Simulation summary

With GGA-PBE, we obtain for TaNb3N4 (Imm2, no. 44) a density of states within about 0.4 eV of the Fermi energy of 0.197 states/eV per atom.